DFT results

crystal	space group	case	functional	remark	electron effective mass [m0]
Na2TaNbO6	R3	-1.5% biaxial strain in the (0001) plane	PBE	doubtful: the k-points may have missed a band edge, or a crossing of bands	2.64
hexagonal TiSiC₂	P6₃mc	-	AM05	-	0.36
orthorhombic MgZn₂O₃	Cmc2₁	-	mBJ	-	0.39
orthorhombic ZrGeSi₂O₈	Imm2	-	PBEsol	-	0.43
cubic GaAl₃N₄	P4̄3m	+5.4% [001]/[110] shear strain	PBE	-	0.43
tetragonal BaSrZr₂O₆	P4/mmm	under uniaxial strain of +1.6% in the [100] direction	LAK	doubtful: the result may have an error that comes from the set-up or the analysis	0.52
SbSeS	C2/m	-	r2SCAN	-	0.26
monoclinic CdZnNb₂S₇	C2	+0.75% (001) biaxial strain	optB88-vdW	doubtful	1.26